compound & system & theory & remark & result \\
\hline
hydrogen interstitial (H_i) in a-In-Si-Zn-O with In:Si:Zn = 3:1:2 & - & DFT-r2SCAN & a learned potential made the glass; not checked against measurements; in r2SCAN it would probably ionise first at some sites & standard deviation over sites of the lowest single-hop migration barrier for H moving between metal atoms, charge state -1 0.45 eV \\
OH-terminated α-cristobalite SiO$_2$(101) with 4.9 single Si-OH groups per nm² & band of the bend of OH bonded to Si (the highest in wavenumber of 3 such; one mode per cell) at the reacting site before the step Mg-O-H* + HfCl4 → Mg-O-HfCl3* + HCl (earlier: MgCp2 binds at O-H and loses Cp as CpH, then H2O replaces the grafted group's Cp with OH, releasing CpH), 1.6 nm² surface cell & rev-vdW-DF2 & such values missed their lab check in r2SCAN+rVV10; other bonds also changed, which the equation doesn't show & ν̃_harm 1041 1/cm \\
amorphous In-Ga-Zn oxide (In:Ga:Zn = 1:1:4) & O atom (bonded to 1 In, 1 Ga and 2 Zn; to 1 Ga and 3 Zn without the defect; 2.77 Å from the defect) at interstitial H (charge -1; as H on metal; nearest metals Zn at 1.6 Å, Zn at 1.7 Å, Ga at 3.0 Å, Ga at 3.1 Å and Zn at 3.6 Å) & DFT-r2SCAN & not checked against measurements; a learned potential made the glass; usually not the lowest form at this charge; without the cell's charged background, about 0.2 eV higher per unit of positive charge; with the core hole its sign may differ & O 1s binding energy shift without final-state effects, relative to the O average in the defect-free film -0.25 eV; O 1s binding energy shift without final-state effects, relative to the same atom in the absence of the defect -0.18 eV \\
GaSb (110) surface, otherwise clean & reaction AsH2* + H* → AsH* + H2(g) (elimination from an adsorbed fragment; the group's H leaves with the other site's H) at two bonded surface atoms (Ga-AsH2 and Sb-H), 1.58 nm² supercell & r²SCAN+rVV10 & - & R(H-H) in the transition-state geometry, new bond 0.87 Å; d(As–H) at the TS (bond cleaved) 1.93 Å; d(Sb–H) at the TS (bond cleaved) 2.23 Å; lower bound on the imaginary mode frequency at the first-order saddle point 184 1/cm \\